Compound; Theory; Remark; Log10 of the desorption rate constant in s⁻¹ (200 °C); Log10 of the desorption rate constant in s⁻¹ (300 °C); Log10 of the desorption rate constant in s⁻¹ (400 °C)
CH4 adsorbed on Mo(111); detailed balance with unit sticking on optB88-vdW//rev-vdW-DF2; the same calculation in rev-vdW-DF2 missed its lab check on binding energies; 11.1; 11.3; 11.4